Computed values

At the HSE06 on r²SCAN geometries level, Zn2SnO4 (P4122), with 12.5% of Sn replaced by W (1.5 × 10^21 cm^-3) (non-SOC calculation, ordered array of neutral impurities, host at its undoped r2SCAN lattice constants) (remark: not checked against measurements) shows a W contribution to the conduction band minimum of 3.0 % and a conduction band edge spin splitting (minority minus majority) of 0.004 eV.